1. rutile TiO₂–HfO₂ with (100) superlattice ordering, 1 and 3 cation planes in turn, stress-free, space group P2: DFT-PBEsol (remark: not checked against measurements) lowest zone-center optical phonon (24-atom cell, no LO-TO splitting) 74 cm-1, highest zone-center optical phonon (24-atom cell, no LO-TO splitting) 807 cm-1
2. BuOH adsorbed on amorphous HfO2 with 6.7 OH per nm², coverage 0.84 per nm², intact: r²SCAN+rVV10 (remark: one small patch, and a learned potential made the glass) net Bader charge on the adsorbate 0.00 e, vacuum level shift on adsorption -0.42 eV
3. gas-phase reaction SiF2(OH)2 → SiF(OH)2 + F: r²SCAN-D4//PBE0-D3(BJ) bond dissociation enthalpy at 298 K 665.2 kJ/mol
4. TiI₄ adsorbed on the clean C54 TiSi₂(001) surface, coverage 0.64 per nm², intact: rev-vdW-DF2 (remark: partly dissociated, with a bond stretched by over 18%; the thin slab distorts; the surface is metastable, as it has a lower form) shortest bond from adsorbate Ti to surface Si 2.50 Å